1. tetragonal Cr7PdGa4 (No. 123): r2SCAN meta-GGA density 7.61 g/cm³, cohesive energy 3.45 eV/atom, states at Fermi level 0.335 per eV per atom